## V12Pt3As (No. 47), point defect v_V^0 (site 4 of 5), 32-atom host supercell
DFT-PBEsol results
density of electronic states g(E) within roughly 0.4 eV on either side of the Fermi level: 1.129 states/eV per atom

## NaAgGa2Se4 (I-4)
MACE-MPA-0 (machine-learned potential) results
Debye temperature derived from elastic moduli: 175.9 K

## (101)-oriented Ti6C2N surface (No. 136), 8.7 Å thick
DFT-r2SCAN results
⟨d_NN⟩: 2.044 angstrom
slab thickness between the outermost nuclei: 7.257 angstrom
shortest nearest-neighbor distance: 1.987 angstrom

## Cd3Zn3Se5Te (No. 8), point defect In_Cd (site 2 of 3), substituted fraction x = 1/9
BEEF-vdW results
calculated largest spacing between adjacent energy levels near the Fermi level: 0.635 eV
calculated energy gap between occupied and unoccupied states: 0.000 eV

## ZnFePO5 (No. 2), point defect V_Fe^0 (site 1 of 2), relative to the pure elements, supercell of 32 atoms
DFT-HSE06 results
remark: doubtful: it includes the strain energy of another functional's geometry
E_f: 7.62 eV

## Cd4FeOTe3Se (P1)
SCAN+rVV10 results
maximum atom-resolved spin moment: 3.393 μ_B

## Ti3NTe (No. 63), point defect Bi_Ti (site 2 of 2), substituted fraction x = 1/18
PET-MAD-S 1.6 (machine-learned potential) results
substitution energy: 3.63 eV

## MoV3Se8 (No. 6), point defect B_i^0, 24-atom host supercell
PBEsol+DMFT results
largest long-lived d-shell local moment in the paramagnetic state: 0.482 μ_B
max. d-shell μ_inst: 1.944 μ_B

## (11-20)-oriented RhSn surface (No. 194), 7.8 Å thick
DFT-r2SCAN results
⟨d_NN⟩: 2.598 angstrom
slab thickness between the outermost nuclei: 5.970 angstrom
shortest nearest-neighbor distance: 2.588 angstrom

## (100)-oriented KP surface (No. 19), 15.0 Å thick
SCAN results
CBM depth below vacuum: 2.44 eV

## (010)-oriented Hg2Zn2STe3 surface (No. 8), 8.7 Å thick
DFT-PBEsol results
CBM depth below vacuum: 4.14 eV

## SnGeBi2Se5 (No. 8)
DFT-PBEsol results
remark: without LO-TO splitting
highest-frequency Γ mode without LO–TO splitting: 174 cm⁻¹

## Pt2Cu (C2/m), Zn substituting for Cu (next to 2 Cu and 10 Pt), 25% Zn
HSE12 results
density of electronic states g(E) within roughly 0.4 eV on either side of the Fermi level: 0.453 states/eV per atom

## V4Ga2BC (No. 6)
WC results
density of electronic states g(E) within roughly 0.4 eV on either side of the Fermi level: 0.511 states/eV per atom

## LaRhGa5 (P4/mmm), neutral La vacancy, 28-atom cell
r²SCAN+SOC results
density of electronic states g(E) within roughly 0.4 eV on either side of the Fermi level: 0.361 states/eV per atom

## L12 Pt3In (No. 221), point defect Y_In, substituted fraction x = 1/8
MACE-MPA-0 (machine-learned potential) results
substitution energy: -2.35 eV

## 2H-SiC (No. 186), point defect H_Si, substituted fraction x = 1/24
DFT-HSE06 results
calculated energy gap between occupied and unoccupied states: 1.492 eV
total magnetic moment per cell: 1 μ_B
maximum atom-resolved spin moment: 0.373 μ_B

## TiNb2Ge6 (C222), neutral Nb vacancy, 36-atom cell, from the pure elements
DFT-PBEsol results
E_f: 3.21 eV

## Cs2TeCl4I2 (No. 139)
HISS+SOC results
calculated min. direct gap: 2.767 eV

## (11-20)-oriented MgCd4S5 surface (No. 160), 8.2 Å thick
DFT-HSE06 results
VBM depth below vacuum: 6.69 eV

## CaPdO3 (Cmcm)
DFT (LDA) results
hole conductivity effective mass (directional harmonic mean): 2.027 m_0

## MgTi3C (No. 221), point defect Mg_Ti^0, relative to the pure elements, supercell of 40 atoms
DFT (LDA) results
remark: doubtful: it includes the strain energy of another functional's geometry
E_f: 1.47 eV

## Hf2STe3 (No. 12), ultrathin sheet, 3-layer
r²SCAN+D3(BJ) results
electron work function: 4.84 eV

## (100)-oriented Li2MnTeO6 surface (No. 5), 4.7 Å thick
DFT-HSE06 results
maximum atom-resolved spin moment: 2.500 μ_B

## FeAl2 (No. 123)
DFT-PBEsol results
a-axis length: 4.138 angstrom
cell parameter along the c axis: 2.611 angstrom

## Ni6ZnSn (No. 187), point defect Zn_Ni^0 (site 1 of 2), 24-atom host supercell
DFT-r2SCAN results
density of electronic states g(E) within roughly 0.4 eV on either side of the Fermi level: 0.861 states/eV per atom
maximum atom-resolved spin moment: 0.221 μ_B

## Nb9Te16Se2 (No. 8), middle one of the dopant pairs
vdW-DF2 results
density of electronic states g(E) within roughly 0.4 eV on either side of the Fermi level: 0.500 states/eV per atom

## Zr2Nb2Ru (No. 160)
DFT-PBEsol results
calculated band-gap energy: 0.00 eV

## Ti3Nb2Al2 (No. 166), point defect Al_Ti^0 (next to 4 Al, 6 Nb and 4 Ti), relative to the pure elements, supercell of 28 atoms
PET-MAD-S 1.6 (machine-learned potential) results
E_f: -0.30 eV

## W3VS5Se3 (P3m1), neutral W vacancy (site 2 of 3), 36-atom cell, from the pure elements
r²SCAN+D3(BJ) results
E_f: 5.91 eV

## Mg4As7P (P1)
vdW-DF-cx results
average electron effective mass: 0.47 m_0

## GaAl5PAs5 (No. 25)
r²SCAN+D4 results
calculated largest spacing between adjacent energy levels near the Fermi level: 1.726 eV
calculated energy gap between occupied and unoccupied states: 1.726 eV